Simulation summary

Task: estimate the transition-state theory on r2SCAN-D4//PBE0-D3(BJ) result for the gas-phase reaction WO2HF → WO2 + HF (remark: not checked against measurements; the saddle lies below the separated products; the program warned about an electronic state).
Answer: log10 of the first-order rate coefficient at the high-pressure limit, in s⁻¹, at 200 °C -25.9, log10 of the first-order rate coefficient at the high-pressure limit, in s⁻¹, at 300 °C -18.4 and log10 of the first-order rate coefficient at the high-pressure limit, in s⁻¹, at 400 °C -13.2

Task: estimate the transition-state theory on CCSD(T)//PBE0-D3(BJ) result for the gas-phase reaction TeHEt → Te + C2H6 (remark: not checked against measurements; the products need a change of spin).
Answer: log10 of the first-order rate coefficient at the high-pressure limit, in s⁻¹, at 200 °C -4.9, log10 of the first-order rate coefficient at the high-pressure limit, in s⁻¹, at 300 °C -1.8 and log10 of the first-order rate coefficient at the high-pressure limit, in s⁻¹, at 400 °C 0.5

Task: estimate the transition-state theory on CCSD(T)//PBE0-D3(BJ) result for the gas-phase reaction SiF3(OiPr) → SiF3(OH) + propene (remark: not checked against measurements).
Answer: log10 of the first-order rate coefficient at the high-pressure limit, in s⁻¹, at 200 °C -12.4, log10 of the first-order rate coefficient at the high-pressure limit, in s⁻¹, at 300 °C -7.8 and log10 of the first-order rate coefficient at the high-pressure limit, in s⁻¹, at 400 °C -4.6

Task: estimate the transition-state theory on CCSD(T)//PBE0-D3(BJ) result for the gas-phase reaction Zr(NEtMe)(OMe)3 → Zr(NHMe)(OMe)3 + C2H4 (remark: not checked against measurements).
Answer: log10 of the first-order rate coefficient at the high-pressure limit, in s⁻¹, at 200 °C -17.0, log10 of the first-order rate coefficient at the high-pressure limit, in s⁻¹, at 300 °C -11.6 and log10 of the first-order rate coefficient at the high-pressure limit, in s⁻¹, at 400 °C -7.7